DFT results

[r2SCAN] Al1 Ba1 La1 O6 Ti1 (F-43m): net magnetization = 0.00 μB per atom